Computed values

Sr$_7$Sn(BO$_3$)$_6$ (space group R$\bar{3}$, no. 148) (300 K) was studied in r²SCAN, where its cubic forces at classical thermal displacements percent of harmonic equals 14, its four phonon percent of heat carrying phonons scattering equals 19 and its tunnelling percent of conductivity equals 37.
Within r²SCAN, SrCuScS$_3$ (space group Cmcm, no. 63) (300 K) is found to have a cubic forces at classical thermal displacements percent of harmonic of 21, a four phonon percent of heat carrying phonons scattering of 11 and a tunnelling percent of conductivity of 7.
Within r²SCAN, scandium(III) oxide (space group R$\bar{3}$c, no. 167) (300 K) is found to have a cubic forces at classical thermal displacements percent of harmonic of 14, a four phonon percent of heat carrying phonons scattering of 4 and a tunnelling percent of conductivity of 3.